At the HSE06 level, K<sub>2</sub>SrCdBi<sub>2</sub> in P-4m2 (remark: doubtful: it includes the strain energy of another functional's geometry) shows an energy of mixing from KSrBi and KCdBi in the P4/nmm structure of -30.45 meV/atom.